First-principles data

r2SCAN predicts that Ca2BiSbO7 (Imma) has an energy of mixing from Ca2Bi2O7 and Ca2Sb2O7 in the Imma structure of 21.56 meV/atom.